DFT results

Formula & Space group & Method & Formation enthalpy [eV per atom] \\
\hline
Ba2PtAmO6 & C2/m & r2SCAN & -2.42 \\
orthorhombic LaFe2Al10 & Cmcm, orthorhombic & r2SCAN & -0.29 \\